1. ZnGa2SeS3 (P1), p-type carriers: r²SCAN with spin–orbit coupling absolute Seebeck coefficient S(T = 900 K) at doping level N = 1e+18 cm⁻³ 755 uV/K, absolute Seebeck coefficient S(T = 900 K) at doping level N = 1e+19 cm⁻³ 557 uV/K, absolute Seebeck coefficient S(T = 900 K) at doping level N = 1e+20 cm⁻³ 362 uV/K, absolute Seebeck coefficient S(T = 900 K) at doping level N = 1e+21 cm⁻³ 186 uV/K
2. quartz-type BPO4, p-type carriers: HSE06 with spin–orbit coupling absolute Seebeck coefficient S(T = 900 K) at doping level N = 1e+18 cm⁻³ 872 uV/K, absolute Seebeck coefficient S(T = 900 K) at doping level N = 1e+19 cm⁻³ 674 uV/K, absolute Seebeck coefficient S(T = 900 K) at doping level N = 1e+20 cm⁻³ 476 uV/K, absolute Seebeck coefficient S(T = 900 K) at doping level N = 1e+21 cm⁻³ 278 uV/K
3. Al2Se5 (C2/m), conduction electrons: HSE06 with spin–orbit coupling absolute Seebeck coefficient S(T = 900 K) at doping level N = 1e+18 cm⁻³ -620 uV/K, absolute Seebeck coefficient S(T = 900 K) at doping level N = 1e+19 cm⁻³ -422 uV/K, absolute Seebeck coefficient S(T = 900 K) at doping level N = 1e+20 cm⁻³ -230 uV/K, absolute Seebeck coefficient S(T = 900 K) at doping level N = 1e+21 cm⁻³ -53 uV/K
4. tetragonal Rb2KInF6, p-type carriers: r²SCAN with spin–orbit coupling (remark: The holes are so heavy that they may hop rather than move in bands, which the calculation assumes) absolute Seebeck coefficient S(T = 600 K) at doping level N = 1e+18 cm⁻³ 880 uV/K, absolute Seebeck coefficient S(T = 600 K) at doping level N = 1e+19 cm⁻³ 681 uV/K, absolute Seebeck coefficient S(T = 600 K) at doping level N = 1e+20 cm⁻³ 483 uV/K, absolute Seebeck coefficient S(T = 600 K) at doping level N = 1e+21 cm⁻³ 284 uV/K